First-principles data

Calculations on aqueous H2O2/HF oxidation of the corner SiF-Si bond on an H-terminated Si10 cage representing Si(111) (3 additional explicit water molecules, 1 M preassociated etchant, stepwise oxidation) with ωB97M-V/C-PCM//B3LYP-D4 (remark: this method missed its lab check) yield a complexation free energy at 25 °C (reactant complex minus separated reactants) of 31.0 kJ mol⁻¹, a ΔG‡(TS1) vs. separated reactants (Si–O formation + H transfer, 25 °C) of 89.1 kJ mol⁻¹, a relative Gibbs energy of TS2 at 25 °C (forming Si-O, breaking Si-Si and O-O, transferring H, separated reactants = 0) of 99.3 kJ mol⁻¹ and a Gibbs energy ΔG of the post-reactive complex relative to the reactants at infinite separation (25 °C) of -477.9 kJ mol⁻¹.
Calculations on a surface Hf atom (bonded to 4 F and 4 O; 2.2 Å below the adsorbate-free surface's top heavy atom) beside intact adsorbed BuSH on fluorinated monoclinic HfO2(-111), with 18.3 F per nm² (coverage 0.76 per nm²) with HSE06 ΔSCF on r2SCAN+rVV10 geometries (remark: its lab check passed, but had no case like this; the surface is metastable, as it has a lower form; its calibration, in a metal, may not carry over; a bond of the surface opens; less sure for a transition metal in a compound) yield a Hf 4f7/2 BE (vs. E_vac of the adsorbate-free surface, one-point calibration to experiment) of 24.88 eV.
With r2SCAN on HSE06 geometries, we obtain for Al on Ga's site next to Li on Ga's site in beta-Ga2O3 in C2/m (charge +1, spin 3/2, on the Ga site with 4 O at a mean 1.84 Å and the Ga site with 6 O at a mean 2.00 Å, about C1 symmetry, nucleus: O with 3 Ga at 1.85 to 2.01 Å, 4.93 Å from the atom with the most spin) (remark: the ground state is unsure; in a test radical the isotropic part was over 25% off the all-electron value) an a_iso(¹⁷O) of -14.2 MHz and an anisotropic ¹⁷O hyperfine coupling constant b (A∥ = a + 2b) of -9.82 MHz.
With hybrid DFT (HSE06), we obtain for interstitial H near the interface of SiO2 on 4H-SiC(11-20) (4.3 Å into the amorphous SiO2 from interface 1, bonded to 1 O at charge +1, bonded to 1 Si at charge -1) (remark: one site in one model; not converged with the cell's size; this method missed its lab check) a thermodynamic charge-state transition energy (+1/-1) measured from the valence band top of 4H-SiC of 2.42 eV, an ε(+1/-1) relative to the conduction band minimum of 4H-SiC, measured downward of 0.71 eV, a (+1/-1) charge transition level above the VBM of amorphous SiO2 of 4.73 eV and an EC − Et (+1/-1, a-SiO2) of 2.74 eV.
With r2SCAN+rVV10, we obtain for the reaction 1/2 O2(g) → O(surface) on initially bare cubic TaN(100), after adsorbing 15.6 O per nm² (0.77 nm² cell) (remark: not checked against measurements; a rebuilt layer, which a real surface needn't reach; r2SCAN+rVV10's magnetism here may be an artefact; the slab may be too thin; the starting surface has a lower form) a cumulative average reaction energy up to this coverage, starting from zero of -4.37 eV and a mean ΔE_rxn from 10.4 nm⁻² up to this coverage of -4.00 eV.
With one-shot HSE06 on r2SCAN+rVV10 orbitals and geometries, we obtain for a vacuum-separated ZrO2 (101) slab containing 6 cation planes and constructed from the tetragonal structure (space group P42/nmc) (1 silicon in place of zirconium per 91 Å² cell, outermost cation layer, clean surfaces, 1×2, Miller indices from a 3.6×3.6×5.2 Å cell) (remark: the same calculation in r2SCAN+rVV10 missed its lab check) a ΔE_seg of Si from the film centre (favourable if < 0) of -0.304 eV per Si.
With DFT (r2SCAN), we obtain for an In atom (bonded to 6 O at 2.13 to 2.27 Å) in In2O3 (amorphous) (melt-quench model no. 5, without defects) (remark: such values missed their lab check, which had only other elements; a learned potential made the glass) a C_Q(¹¹⁵In) of 151 MHz and a ηQ of 0.80.
With hybrid DFT (HSE06), we obtain for a substitutional Mg dopant (Mg_C) in cubic diamond (carbon) (charge state 0, 2 unpaired spins) (remark: rough, as its spin state depends on the k-points; rough, as a distortion around the defect is nearly unstable) a radial force constant of the shortest Mg–C pair of 26.4 eV/Å² and a bond-stretching force constant between magnesium and each of its 2nd to 4th closest carbon atoms of 21.1 eV/Å².
With transition-state theory with Eckart tunneling on ωB97M-V//ωB97X-D3(BJ), we obtain for gas-phase abstraction from Ti(CH3)Cl3 by OH to form Ti(CH2)Cl3 and H2O (remark: not checked against measurements) a log10(k∞/cm³ molecule⁻¹ s⁻¹) at 100 °C of -13.1, a log10(k∞/cm³ molecule⁻¹ s⁻¹) at 200 °C of -13.0, a log10(k∞/cm³ molecule⁻¹ s⁻¹) at 300 °C of -12.8 and a log10(k∞/cm³ molecule⁻¹ s⁻¹) at 400 °C of -12.7.
With optB86b-vdW on r2SCAN geometries, we obtain for a Cd-on-Sc substitution (Cd_Sc) in Al3Sc (scandium trialuminide) in Pm-3m (remark: not checked against measurements) a solution energy of Cd relative to bulk Cd and bulk Sc of 3.31 eV.
With transition-state theory with Eckart tunneling on r2SCAN-D4//ωB97X-D3(BJ), we obtain for gas-phase ligand exchange between InHCl2 and SiH4 to form InH2Cl and SiH3Cl (remark: not checked against measurements) a log10(k∞/cm³ molecule⁻¹ s⁻¹) at 100 °C of -23.2, a log10(k∞/cm³ molecule⁻¹ s⁻¹) at 200 °C of -21.1, a log10(k∞/cm³ molecule⁻¹ s⁻¹) at 300 °C of -19.6 and a log10(k∞/cm³ molecule⁻¹ s⁻¹) at 400 °C of -18.6.
Calculations on gaseous CdMe2 (name: dimethylcadmium) with binary-encounter-Bethe (BEB) theory on G0W0 levels//ωB97X-D3(BJ) (remark: not checked against measurements) yield a total ionization cross section at an incident electron energy of 10 eV of 0.158 Å², a total ionization cross section at an incident electron energy of 12 eV of 0.669 Å², a total ionization cross section at an incident electron energy of 15 eV of 1.91 Å², a total ionization cross section at an incident electron energy of 20 eV of 4.40 Å², a total ionization cross section at an incident electron energy of 30 eV of 8.11 Å² and a total ionization cross section at an incident electron energy of 50 eV of 11.0 Å².